Computed values

## imidazole adsorbed on bare W(110), coverage 0.88 per nm², intact
r2SCAN+rVV10 results
minimum N-W distance between adsorbate N and surface W: 2.13 angstrom
minimum C-W distance between adsorbate C and surface W: 2.15 angstrom
largest-magnitude change in C-N bond length on adsorption (signed): 0.150 angstrom
largest change in carbon-carbon bond length on adsorption: 0.096 angstrom
largest-magnitude change in C-H bond length on adsorption (signed): 0.017 angstrom